Task: estimate the r²SCAN result for CsUO3Br [P2_1/m, No. 11].
Answer: shortest distance from Br to its first shell of neighbours 3.102 Å and longest distance from Br to its first shell of neighbours 3.127 Å

Task: estimate the r²SCAN+D3(BJ) result for TeBr [C2/m, No. 12].
Answer: shortest distance from Br to its first shell of neighbours 2.569 Å and longest distance from Br to its first shell of neighbours 2.937 Å